wurtzite GaN with Mg on 12.5% of the cation sites and Ti on 12.5% of the cation sites, stress-free, one quasi-random Ga36Mg6Ti6N48 cell by r²SCAN+rVV10 (remark: not checked against measurements) => vL along c at constant D 7.73 km/s